Calculated properties

Task: estimate the DD-r2SCAN result for the Ga_Zn–V_O pair in InGaZnO₄ (P2/m) (with its cations ordered, on the O site with 3 In + 1 Zn neighbours at a mean 2.12 Å, net spin 0 μB at charge +3 and 1 μB at charge +2) (remark: one charge is never the lowest (negative U); the pair isn't bound at some charges).
Answer: transition level above valence band (+3/+2) 3.02 eV and transition level below conduction band (+3/+2) 1.07 eV

Q: What does HSE06 (relaxed in HSE06) give for self-trapped holes (a peroxide at charge +2) in amorphous In-Ga-Zn oxide (In:Ga:Zn = 3:2:1) (mean over sites at the top of the valence band) (remark: a learned potential made the glass; not checked against measurements, and a related check on crystals missed)?
A: The transition level below conduction band (+2/0) is 1.58 eV, the transition level below conduction band (+2/+1) is 1.28 eV, the transition level below conduction band (+1/0) is 1.88 eV, the transition level above valence band (+2/0) is 0.94 eV, the transition level above valence band (+2/+1) is 1.23 eV and the transition level above valence band (+1/0) is 0.61 eV.

Task: estimate the LDA result for Ca/Si co-substituted wurtzite AlN with cation-site fractions of 12.5% Ca and 12.5% Si (stress-free, one quasi-random Al36Ca6Si6N48 cell) (remark: not checked against measurements).
Answer: lattice constant a 3.147 Å and lattice constant c 5.010 Å

Q: What does r2SCAN ΔSCF give for the Ga_Si–Liᵢ pair in c-Si (charge 0, atom: Li with 1 Ga at 2.39 Å and 9 Si at 2.48 to 2.79 Å, part of the defect) (remark: such values missed their lab check, which had only other elements; one k-point can split like atoms by about 0.3 eV)?
A: The core-level Li 1s binding-energy shift (relative to interstitial Li at charge +1) is -0.51 eV, the initial-state part of the Li 1s shift (relative to interstitial Li at charge +1) is -0.54 eV and the final-state (screening) part of the Li 1s shift (relative to interstitial Li at charge +1) is 0.03 eV.

Q: What does rev-vdW-DF2 give for a parallel bilayer of PtSe2 on ZrS2 midway between AbC AbC and AbC BcA stacking (sites lettered from the bottom, anions in capitals, strained to a common lattice) (remark: not checked against measurements)?
A: The electrostatic potential step (vacuum above minus below) is 91.2 mV.

Task: estimate the rev-vdW-DF2//r2SCAN+rVV10 result for the reaction BuSH → SBu* + H* (by S-H scission, opening one of the surface's Si-Ge bonds; BuSH = butanethiol) on Si0.5Ge0.5(100), with OH on each dimer's Si and H on its Ge, on alternate sides of the row (1.22 nm² cell) (remark: not checked against measurements; one random arrangement of the alloy).
Answer: reaction energy (from the separated reactants to the adsorbed products) -0.70 eV

Task: estimate the LAK on r2SCAN geometries result for an In atom (bonded to 5 O; 2.41 Å from the defect) at interstitial H (charge -1; as a hydroxyl; nearest metals Zn at 2.2 Å, In at 2.4 Å, In at 2.6 Å, Ga at 2.7 Å and Zn at 3.2 Å) in amorphous In-Ga-Zn oxide (In:Ga:Zn = 4:1:1) (remark: such values missed their lab check, which had only other elements; a learned potential made the glass; the structure isn't a minimum in HSE06; metals trap two of the electrons, and in HSE06 such forms are almost never as stable as charge +1; includes a lasting rearrangement of the glass).
Answer: quadrupole coupling C_Q of ¹¹⁵In 174 MHz

Task: estimate the r2SCAN+rVV10 result for a 6-atom Mo cluster on θ-TaN(0001), with a full layer of NH in the places of the next N (lowest form found, unreacted with the surface) (remark: this method missed its lab check; a much lower form may have been missed; a larger cell may hold a lower, longer shape; rests on an intact structure that is metastable against reacting with the surface; the program warned about an electronic state; the slab's magnetism may be an artefact; an idealized termination).
Answer: energy to detach one atom as an isolated adatom 1.52 eV

Task: estimate the r²SCAN result for S at the Σ9 (114)[1-10] symmetric tilt grain boundary in bcc Mo (most stable site, one solute atom per 0.84 nm²).
Answer: shortest S-Mo distance from the solute 2.35 Å, Bader charge of the S solute -1.17 e and Voronoi volume of the S solute 14.0 Å³

Task: estimate the r2SCAN+rVV10 result for di-sec-butylamine adsorbed on α-cristobalite SiO2(101) with 4.9 single silanols per nm² (coverage 0.61 per nm², intact).
Answer: deformation energy of the surface 0.44 eV, deformation energy of the adsorbate 0.06 eV, interaction energy of the deformed adsorbate and surface -1.63 eV and nonlocal dispersion term of the adsorption energy -0.43 eV

Q: What does GGA-PBEsol give for Zr-doped Pca21 HfO₂, 75% of cation sites, with (100)-layered dopants occupying adjacent cation planes in sequence (stress-free, Zr24Hf8O64 cell, uniform polarization reversal through the tetragonal structure) (remark: not checked against measurements)?
A: The switching barrier is 49.6 meV per formula unit, the energy of the reversed state relative to the start, with the dopants left in place is 0.1 meV per formula unit and the spontaneous polarization (half the charge switched along c) is 54.5 μC/cm².

Q: What does r2SCAN+rVV10 give for a shorted FeCAP made of (001)-oriented Pca21 Hf₀.₅Zr₀.₅O₂ and (111)-oriented, nitrogen-terminated VN electrodes (8 cation planes thick, ordered alloy, rock-salt VN strained to fit the film, abrupt single-domain model, polarization counted from cubic fluorite) (remark: not checked against measurements; an electrode reconstructed; sensitive to spin)?
A: The electric displacement field in the film's middle is 73.1 μC/cm².

Task: estimate the scalar-relativistic CCSD(T) result for an isolated neutral O–Sb atom pair (lowest electronic state found, relative to the separate atoms) (remark: not checked against measurements).
Answer: interaction energy (1.1 Å apart) 40.04 eV, interaction energy (1.2 Å apart) 21.73 eV, interaction energy (1.3 Å apart) 10.33 eV, interaction energy (1.4 Å apart) 3.452 eV, interaction energy (1.5 Å apart) -0.526 eV and interaction energy (1.6 Å apart) -2.679 eV

Q: What does HSE06 ΔSCF on r2SCAN geometries give for the P_N–P_N pair in wurtzite GaN (charge 0, atom: N with 4 Ga at 1.92 to 1.95 Å, 3.3 Å from the defect) (remark: such values missed their lab check)?
A: The core-level N 1s binding-energy shift (relative to the perfect crystal) is -0.09 eV.

Q: What does optB88-vdW//rev-vdW-DF2 give for the reaction SiH2SiH2* → 2 SiH2* on Si/Ti-terminated C54-TiSi2(131) (axes a < b < c) (remark: not checked against measurements)?
A: The reaction energy (each species adsorbed separately) is -0.88 eV.

Q: What does r2SCAN+rVV10//rev-vdW-DF2 give for bond cleavage in MoNI₂* yielding MoNI* and I* on the Mo/N-terminated (001) facet of β-phase Mo₂N (remark: the same calculation in rev-vdW-DF2 missed its lab check; the saddle has no imaginary mode on a rigid slab)?
A: The activation barrier from the adsorbed reactant is 0.02 eV.